Simulation summary

With RPBE on r2SCAN geometries, we obtain for solute Sb atoms in hexagonal ZrB₂ [P6/mmm, #191] (chemical potentials bounded by the elemental phases or spontaneous vacancy formation, competing compounds not considered) (remark: not checked against measurements; may not be converged with the cell's size; this route is in doubt) an equilibrium activation energy of diffusion as an interstitial, from its most stable site (Zr-rich) of 9.56 eV and an equilibrium activation energy of diffusion as an interstitial, from its most stable site (B-rich) of 11.27 eV. Calculations on a C atom (bonded to H, N and C; one of 2 alike) of intact adsorbed pyridine on bare (111) slab of bixbyite-phase In₂O₃ (adsorbed at a surface density of 0.56 × 10¹⁴ per cm²) with r2SCAN on r2SCAN+rVV10 geometries (remark: less sure, as electrons probably drifted into a level that the hole pulls down) yield a Bader charge of C (with the core hole, counting its charge) of -0.72 e and an adsorbate's gain of Bader electrons with the core hole (which overstates the charge transfer) of 0.21. Calculations on an O atom (neighbours Ga at 1.83 Å (which has 4 O), Ga at 1.86 Å (4 O), Ga at 1.94 Å (3 O); 3.0 Å from the defect) at an O vacancy (charge 0; the missing O was bonded to 1 In and 2 Ga; nearest metals Ga at 1.6 Å, Ga at 1.7 Å, In at 2.2 Å, In at 3.3 Å and Ga at 3.5 Å) in In-Ga-O in the amorphous phase (In:Ga at. ratio 1:2) (spectrum broadened by 1 eV, photon energies calibrated using the experimental ZnO peak) with LAK with a full core hole on r2SCAN geometries (remark: such values missed their lab check; a learned potential made the glass) yield an onset of the O K-edge absorption (where the cross-section reaches 0.25 Mb) of 532.73 eV, a centroid of the O K-edge absorption (over 528 to 548 eV) of 539.03 eV, a peak energy of the O K-edge absorption (1st of 3 peaks) of 536.8 eV, a peak energy of the O K-edge absorption (2nd of 3 peaks) of 539.6 eV and a peak energy of the O K-edge absorption (3rd of 3 peaks) of 544.3 eV. With r2SCAN ΔSCF on HSE06 geometries, we obtain for a Zn atom (bonded to 4 O at 1.94 to 2.19 Å; 2.5 Å from the defect's centre; 1.1 Å into the amorphous InGaZn4O7 from the interface) at an O vacancy with added H (charge +3; 1.0 Å into the amorphous HfO2 from the interface) in a stack of amorphous HfO₂ on an amorphous InGaZn₄O₇ substrate (remark: atoms' shifts narrowly missed their lab check; one small model of the interface; includes a wider rearrangement of the stack; atoms move off their sites; the passivant doesn't stay bonded at the defect) a core-level Zn 2p binding-energy shift (relative to the mean line inside the amorphous InGaZn4O7 without the defect) of 0.63 eV. With HISS, we obtain for a Zn-on-Ga substitution next to a missing Ga atom (Zn_Ga–V_Ga) in zinc-blende GaAs (spin state with total moment 0 μB for defect charge -2 and 1 μB for defect charge -3) (remark: the same atoms are lower as another defect; the spin is unsure; a lower electronic state was found; the pair isn't bound at some charges; such values missed their lab check) a relaxation energy (charge -2, from the geometry of charge -3) of 0.31 eV and a relaxation energy (charge -3, from the geometry of charge -2) of 1.10 eV. With rev-vdW-DF2//r2SCAN+rVV10, we obtain for the etch step HCl(g) → Cl (on 3 Ti) + H (on 3 Ti) (HCl breaking its H-Cl bond) on bare TiN(111), ending in Ti (0.93 nm² cell) (remark: not checked against measurements; its electronic state is in doubt; r2SCAN+rVV10's magnetism here may be an artefact) a reaction energy (from the separated reactants to the product) of -3.81 eV. With r²SCAN, we obtain for an O atom (bonded to 1 In, 1 Ga and 1 Zn; 3.19 Å from the defect) at an O vacancy holding one H (charge -1; as H on metal; the missing O was bonded to 1 Ga and 3 Zn; nearest metals Zn at 1.5 Å, Ga at 1.7 Å, Zn at 2.0 Å, Zn at 2.3 Å and Ga at 3.5 Å) in amorphous In-Ga-Zn oxide (In:Ga:Zn = 1:3:6) (remark: such values missed their lab check; a learned potential made the glass; metals trap two of the electrons, and in HSE06 such forms are almost never as stable as charge +1) a quadrupole coupling C_Q of ¹⁷O of 5.61 MHz and a field-gradient asymmetry η of 0.35. Calculations on the aqueous cleavage of the Ge-H bond of Ge(GeH3)3-H (a cluster model of germanium) by OH⁻ with N(CH3)4⁺ (3 further explicit waters, etchant at 1 mol/L, its parts already together, an alternative to the lowest path found, direct path with no adduct) with ωB97M-V/SMD//B3LYP-D4 (remark: this method missed its lab check; ωB97M-V's barriers for Ge and SiGe are far above those from measured etch rates) yield a Gibbs energy barrier at 25 °C (largest rise from the reactants or any minimum reached first) of 123.2 kJ/mol.